At the DFT-PBEsol level, cubic SnAl3Ni4 (Im-3m, #229) shows an electronic DOS in a window of about ±0.2 eV centered on the Fermi energy of 0.343 states/eV per atom, a modulus of rigidity (Hill average) of 67.45 GPa, a VRH-averaged elastic modulus E of 178.3 GPa, an elastic constant C11 of 212.3 GPa, an elastic constant C12 of 143.9 GPa and an elastic constant C44 of 106.0 GPa.